Task: estimate the B2GP-PLYP-D3(BJ)//ωB97X-D3(BJ) result for the gas-phase dissociative ionization e⁻ + B(NH2)(NHtBu)2 → B(NHtBu)2⁺ + NH2 + 2 e⁻ (remark: not checked against measurements).
Answer: thermochemical onset at 0 K 9.85 eV

Task: estimate the LDA on r2SCAN+rVV10 geometries result for a free-standing α-Ga2O3(10-10) slab (corundum, R-3c) with 13 cation layers (indices based on a 5.0 × 5.0 × 13.4 Å unit cell, bare surfaces) (remark: not checked against measurements).
Answer: E_surf (mean of both faces) 1.9 J/m^2, energy referenced to β-phase (C2/m) bulk 293.3 meV per cation, energy of the parent crystal relative to bulk β (C2/m) -6.1 meV per cation and abs(E_vac(top face) − E_vac(bottom face)) 0.00 eV

Q: What does DD-PBE0 on HSE06 geometries give for an interstitial hydrogen atom paired with magnesium-site gallium (H_i–Ga_Mg) in rocksalt MgO (charge -1, spin 1/2, about C3v symmetry, nucleus: O with 5 Mg at 1.94 to 2.24 Å and 1 H at 2.08 Å, 2.29 Å from the atom with the most spin, mean of 3 alike) (remark: this charge is never the stable one)?
A: The isotropic hyperfine parameter a for ¹⁷O is -13.8 MHz, the anisotropic part b of the ¹⁷O hyperfine interaction (A∥ = a_iso + 2b) is -5.36 MHz, the ¹⁷O quadrupolar coupling constant CQ is 2.11 MHz and the spin density integrated over the atom's Voronoi cell is 0.030 electrons.

Task: estimate the transition-state theory with Eckart tunneling on PW6B95-D3(BJ)//ωB97X-D3(BJ) result for the gas-phase reaction Rh(C5H4CH3)(C6H8) + PH3 → Rh(PH2)(C6H8) + C5H5CH3 (MeCpH: 1-methylcyclopentadiene, chd: 1,3-cyclohexadiene) (remark: the same calculation in ωB97M-V missed its lab check on rates).
Answer: log10(k∞/cm³ molecule⁻¹ s⁻¹) at 100 °C -31.6, log10(k∞/cm³ molecule⁻¹ s⁻¹) at 200 °C -27.7, log10(k∞/cm³ molecule⁻¹ s⁻¹) at 300 °C -25.2 and log10(k∞/cm³ molecule⁻¹ s⁻¹) at 400 °C -23.4

Q: What does PBEsol ΔSCF on HSE06+D3(BJ) geometries give for a Hf atom (bonded to 5 O at 2.07 to 2.17 Å and 1 Hf at 3.42 Å; 1.9 Å from the defect's centre; 5.0 Å into the amorphous HfO2 from the interface) at an O vacancy (charge 0; 3.2 Å into the amorphous HfO2 from the interface) in a stack of a-HfO2-coated WS2 monolayer (remark: atoms' shifts narrowly missed their lab check; one small model of the interface; the frozen core made Hf's shifts 21% too large in test molecules)?
A: The Hf 4f binding energy shift with respect to the same atom without the defect is -0.31 eV, the initial-state term of ΔEB(Hf 4f) relative to the same atom in the defect-free model is 0.20 eV and the contribution of final-state screening to the hafnium 4f XPS shift compared with the same atom without the defect is -0.51 eV.

Task: estimate the rev-vdW-DF2 result for the reaction Ru(CH3C(O)CHC(CH2)O)* → Ru* + CH3C(O)CHC(CH2)O* on Al/Ru-terminated RuAl(110) (remark: this method puts whole depositions too far uphill).
Answer: reaction energy relative to isolated adsorbed species, without coadsorbate interactions 0.28 eV

Q: What does r2SCAN+rVV10//rev-vdW-DF2 give for CH3CH2C adsorbed on Ir(100) (remark: the same calculation in rev-vdW-DF2 missed its lab check)?
A: The E_f (vs. CH4(g), H2(g)) is 1.21 eV.

Q: What does rev-vdW-DF2 give for Ir substituting for one Rh atom at a depth of 1.2 Å in Rh(110) (remark: this method missed its lab check on pure metals)?
A: The substitution energy of Ir for Rh relative to bulk Ir and bulk Rh is -0.10 eV and the impurity segregation energy, E(this site) − E(same site type 5.2 Å deep) is -0.05 eV.